r²SCAN+rVV10 predicts that the 180° domain wall on (010) in polar orthorhombic (Pca21) HfO2 (with the tetragonal pattern reversed and the polar layers in register, which is locally Pbca, at +1% biaxial strain across the polar axis) (remark: not checked against measurements) has a theoretical VBM–CBM gap (of a single domain, on the supercell's k-mesh) of 4.97 eV, a theoretical VBM–CBM gap (with the walls, on the supercell's k-mesh) of 4.87 eV, a VBM position relative to the single-domain VBM of -0.01 eV and a change in conduction band minimum from the single-domain value of -0.11 eV.
r²SCAN+rVV10 gives Hf0.5Zr0.5O2 in the monoclinic P21/c structure with 1.56% O-site vacancies, uncompensated (zero stress, one Hf16Zr16O63 special quasirandom structure (SQS)) a lattice angle β of 99.1 ° and a volume per cation of 34.55 Å³.